DFT results

compound; space group; method; result
trigonal Ca3Ni2Zn2As4; P-3m1; r²SCAN; "C11 155 GPa; C12 57.0 GPa; C13 39.0 GPa; C33 104 GPa; C44 33.4 GPa; C14 -3.4 GPa"
SrPtGe; P213; r²SCAN; "C11 97.1 GPa; C12 69.0 GPa; C44 30.3 GPa"
monoclinic Y6Ge2PSe3; C2/m; r²SCAN; C46 -7.0 GPa
triclinic copper metavanadate; P-1; r²SCAN; "C45 -2.5 GPa; C46 -5.6 GPa; C56 -0.6 GPa"
tetragonal BaRu6O12; P4/n; r²SCAN; C16 -18.9 GPa
GeP4; P21/c; r²SCAN; C46 10.1 GPa
monoclinic MgPt6Al5; C2/m; r²SCAN; "C44 76.4 GPa; C55 67.5 GPa; C66 84.3 GPa; C15 -20.9 GPa; C25 28.0 GPa; C35 -29.7 GPa"
triclinic SrCo2(PO4)2; P-1; r2SCAN+U; "C45 -2.1 GPa; C46 1.7 GPa; C56 4.8 GPa"